First-principles data

- amorphous InGaZnO4 of low density (4.75 g/cm³), Zn atom (bonded to 5 O; 2.43 Å from the defect) at interstitial H (charge +1; as a hydroxyl; nearest metals Zn at 2.3 Å, Zn at 2.4 Å, In at 2.6 Å, Zn at 2.7 Å and Ga at 2.9 Å): HSE06 on r2SCAN geometries (remark: such values missed their lab check; a learned potential made the glass) quadrupole coupling C_Q of ⁶⁷Zn -16.4 MHz